formula	system	functional	remark	result
amorphous Al2O3 film surface with an areal OH density of 7.2/nm²	isopropoxodimethylaluminium adsorbed on a full inhibitor layer of bis(dimethylamino)dimethylsilane (bound by SiMe2(NMe2)2 + H* → SiC4H12N* + C2H7N; 1.8 per nm²), surface cell area 1.11 nm², p = 10 Pa	transition-state theory on r²SCAN+rVV10	not checked against measurements; one patch of a glass that a learned potential made; the slab has a lower form; with estimated vibrations	log10 of the equilibrium fractional coverage by the intact molecule, ignoring reactions (250 °C) 0.0
amorphous SiO2 film surface with an areal OH density of 4.1/nm²	bis(tert-butylimido)bis(dimethylamido)molybdenum adsorbed on a full inhibitor layer of acetic acid (bound by AcOH + OH* → C2H3O2* + H2O; 3.4 per nm²), surface cell area 1.45 nm², p = 10 Pa	transition-state theory on optB88-vdW//r²SCAN+rVV10	not checked against measurements; one patch of a glass that a learned potential made; the slab has a lower form; with estimated vibrations	log10 of the equilibrium fractional coverage by the intact molecule, ignoring reactions (250 °C) -5.3
Cu2O(100) with 5.6 bridging OH per nm² (a model of copper's native oxide)	HfCl4 adsorbed on a full inhibitor layer of butanethiol (bound by BuSH + OH* → C4H9S* + H2O; 5.6 per nm²), less one molecule per cell,, 1.43 nm² cell, gas at 10 Pa	transition-state theory on optB88-vdW//r²SCAN+rVV10	not checked against measurements; with estimated vibrations	log10 of the equilibrium fractional coverage by the intact molecule, ignoring reactions (250 °C) -8.1
clean (100) surface of TiN	MoCl5 adsorbed on a full inhibitor layer of butylamine (bound by BuNH2 → C4H10N* + ½ H2; 5.6 per nm²), surface cell area 1.78 nm², p = 10 Pa	transition-state theory on optB88-vdW//r²SCAN+rVV10	not checked against measurements; the adsorbed precursor is ionized, so this holds only at about one per cell; with estimated vibrations	log10 of the equilibrium fractional coverage by the intact molecule, ignoring reactions (400 °C) -2.7
amorphous HfO2 film surface with an areal OH density of 6.7/nm²	H2 adsorbed on a full inhibitor layer of aniline (bound by aniline + OH* → C6H6N* + H2O; 4.2 per nm²), surface cell area 1.19 nm², p = 10 Pa	transition-state theory on r²SCAN+rVV10	this method missed its lab check on layers' densities and losses; one patch of a glass that a learned potential made	log10 of the equilibrium fractional coverage by the intact molecule, ignoring reactions (250 °C) -9.5
bare (111) face of copper	(diisopropylamino)silane adsorbed on a full inhibitor layer of aniline (bound by aniline → C6H6N* + ½ H2; 5.4 per nm²), surface cell area 1.48 nm², p = 10 Pa	transition-state theory on r²SCAN+rVV10	not checked against measurements; with estimated vibrations	log10 of the equilibrium fractional coverage by the intact molecule, ignoring reactions (250 °C) -10.4
a-Si3N4 with an areal density of 4.3 per nm² for NH2 and 4.3 per nm² for NH	methylsilane adsorbed, surface cell area 1.16 nm², p = 10 Pa	transition-state theory on HSE06-D3(BJ)//r²SCAN+rVV10	not checked against measurements; one patch of a glass that a learned potential made; the slab has a lower form	log10 of the equilibrium fractional coverage by the intact molecule, ignoring reactions (250 °C) -7.3
bare W(110)	bis(cyclopentadienyl)dimethylhafnium adsorbed on a full inhibitor layer of bis(dimethylamino)dimethylsilane (bound by SiMe2(NMe2)2 → SiC4H12N* + C2H6N*; 1.3 per nm²), less one molecule per cell,, 1.48 nm² cell, gas at 10 Pa	transition-state theory on rev-vdW-DF2//r²SCAN+rVV10	not checked against measurements; with estimated vibrations	log10 of the equilibrium fractional coverage by the intact molecule, ignoring reactions (250 °C) -0.1
bare (0001) face of cobalt	tricarbonyl(trimethylenemethane)ruthenium adsorbed on a full inhibitor layer of (dimethylamino)trimethylsilane (bound by SiMe3(NMe2) → SiC5H14N* + ½ H2; 2.0 per nm²), less one molecule per cell,, surface cell area 1.47 nm², p = 10 Pa	transition-state theory on r²SCAN+rVV10	not checked against measurements; with estimated vibrations	log10 of the equilibrium fractional coverage by the intact molecule, ignoring reactions (250 °C) 0.0
hydroxylated m-ZrO2(-111) slab carrying 4.5 bridging OH per nm²	tricarbonyl(trimethylenemethane)ruthenium adsorbed on a full inhibitor layer of bis(dimethylamino)dimethylsilane (bound by SiMe2(NMe2)2 + H* → SiC4H12N* + C2H7N; 2.3 per nm²), surface cell area 1.33 nm², p = 10 Pa	transition-state theory on ωB97M-V//r²SCAN+rVV10	not checked against measurements; the reference layer relaxed to a lower form; with estimated vibrations	log10 of the equilibrium fractional coverage by the intact molecule, ignoring reactions (250 °C) -10.4
bare Ru(0001)	RuO4 adsorbed on a full inhibitor layer of benzenethiol (bound by PhSH → C6H5* + S* + ½ H2; 1.9 per nm²), less one molecule per cell,, 1.57 nm² cell, gas at 10 Pa	transition-state theory on r²SCAN+rVV10	not checked against measurements; with estimated vibrations	log10 of the equilibrium fractional coverage by the intact molecule, ignoring reactions (250 °C) 0.0
Si(100)-(2×1):OH,H (one pair per dimer, OH confined to one side of the dimer row)	HfCl4 adsorbed, surface cell area 1.18 nm², p = 10 Pa	transition-state theory on ωB97M-V//r²SCAN+rVV10	not checked against measurements	log10 of the equilibrium fractional coverage by the intact molecule, ignoring reactions (250 °C) -0.7
AlN(0001) fully covered by NH2 and NH3 in a 3:1 ratio, one per top Al site	bis(ethylbenzene)molybdenum adsorbed, surface cell area 1.00 nm², p = 10 Pa	transition-state theory on optB88-vdW//r²SCAN+rVV10	not checked against measurements; a structure isn't fully relaxed; the polar slab has an unscreened field	log10 of the equilibrium fractional coverage by the intact molecule, ignoring reactions (250 °C) -3.7
bare C54-phase TiSi2(001)	HfCl4 adsorbed on a full inhibitor layer of (dimethylamino)trimethylsilane (bound by SiMe3(NMe2) → SiC3H9* + C2H6N*; 1.3 per nm²), surface cell area 1.57 nm², p = 10 Pa	transition-state theory on rev-vdW-DF2//r²SCAN+rVV10	not checked against measurements; it binds more strongly between the inhibitors; the slab has a lower form; with estimated vibrations	log10 of the equilibrium fractional coverage by the intact molecule, ignoring reactions (250 °C) -9.2
bare NiAl(110)	aniline adsorbed, 0.92 nm² cell, gas at 10 Pa	transition-state theory on r²SCAN+rVV10	not checked against measurements	log10 of the equilibrium fractional coverage by the intact molecule, ignoring reactions (250 °C) -3.7
OH-terminated a-MoO3 (4.1 OH/nm²) as a model for molybdenum native oxide	MoO2Cl2 adsorbed on a full inhibitor layer of (dimethylamino)trimethylsilane (bound by SiMe3(NMe2) + H* → SiC3H9* + C2H7N; 2.7 per nm²), surface cell area 1.46 nm², p = 10 Pa	transition-state theory on ωB97M-V//r²SCAN+rVV10	not checked against measurements; a surface atom is drawn up, over an unknown barrier; one patch of a glass that a learned potential made; with estimated vibrations	log10 of the equilibrium fractional coverage by the intact molecule, ignoring reactions (400 °C) -10.8